Calculated properties

C in Fd-3m, Pt on C's site, charge -1, spin 3/2, about Td symmetry, nucleus: C with 4 C at 1.52 to 1.55 Å, 3.94 Å from the atom with the most spin, mean of 12 alike by DD-PBE0 on HSE06 geometries -> carbon-13 contact hyperfine coupling 13.6 MHz, dipolar part of the ¹³C hyperfine interaction, (A∥ − A_iso)/2 1.18 MHz, spin-up minus spin-down electron count in the atom's Voronoi cell 0.029 electrons
4H-SiC in P63mc, P on Si's site next to interstitial F, 4H polytype, charge +1, spin 1/2, on the quasi-cubic site of Si, about C1 symmetry, nucleus: C with 1 P at 1.80 Å and 3 Si at 1.89 to 1.93 Å, 2.65 Å from the atom with the most spin by PBEsol on HSE06 geometries (remark: this charge is never the stable one) -> carbon-13 contact hyperfine coupling 13.7 MHz, dipolar part of the ¹³C hyperfine interaction, (A∥ − A_iso)/2 2.95 MHz, spin-up minus spin-down electron count in the atom's Voronoi cell 0.026 electrons